{"compound": "monoclinic ZnMg3O4", "space_group": "C2/m", "system": "C2/m configuration, 46% heteroatomic pairs", "method": "MACE-MPA-0 (machine-learned potential)", "energy relative to the C2/m ordering with 42% unlike pairs [meV per atom]": -1.902}
{"compound": "monoclinic InSc3N4", "space_group": "C2/c", "method": "DFT-PBE", "remark": "doubtful: it includes the strain energy of another functional's geometry", "energy relative to the C2/m ordering with 42% unlike pairs [meV per atom]": -0.476}
{"compound": "monoclinic NbHf3N4", "space_group": "P2/m", "method": "PET-MAD-S 1.6 (machine-learned potential)", "energy relative to the C2/m ordering with 42% unlike pairs [meV per atom]": 16.38}
{"compound": "Y3InN4", "space_group": "Cmmm", "method": "PW91", "remark": "doubtful: it includes the strain energy of another functional's geometry", "energy relative to the C2/m ordering with 42% unlike pairs [meV per atom]": 0.996}
{"compound": "Ta3NbC4", "space_group": "C2/c", "method": "SCAN", "remark": "doubtful: it includes the strain energy of another functional's geometry", "energy relative to the C2/m ordering with 42% unlike pairs [meV per atom]": 0.103}
{"compound": "Hf3ZrN4", "space_group": "P2/m", "method": "PET-OMAD-S (machine-learned potential)", "energy relative to the C2/m ordering with 42% unlike pairs [meV per atom]": 1.558}